DFT results

Formula  Space group  Method  Atomic volume [Å³ per atom]
orthorhombic PtY2O5  #71  r2SCAN  13
cubic Sc3FeO6  #206  r2SCAN+U  12
tetragonal ordered Cs2SbI0.5BrCl4.5  #123  HSEsol  33
monoclinic AuCu2O3  #5  r2SCAN  11
TiMnAs  Pnma  r2SCAN  15
rhombohedral FeNb4Sc3C8  #166  PBEsol  11
orthorhombic ClO2F  #19  r2SCAN  16
Ga2O(CN2)2  P-3  r2SCAN+rVV10  11